Computed values

Q: What does r²SCAN give for a Lu interstitial (Lu_i) in LuSi in Cmcm, #63 (remark: not checked against measurements; its lowest form is Lu on Si's site plus Si interstitial)?
A: The migration volume along b is -0.1 Å^3 and the Vineyard prefactor for migration along b is 9.5 THz.

Q: What does r²SCAN give for Ni_Al–V_Al defect complex in Al3Ni in Pnma, #62 (remark: not checked against measurements; its lowest form is Ni vacancy plus 2 × Ni on Al's site; a lower path may exist; the path runs obliquely to this direction)?
A: The migration volume along b is 12.6 Å^3 and the unstable-mode frequency (magnitude) at the saddle point for diffusion along the b axis is 2.0 THz.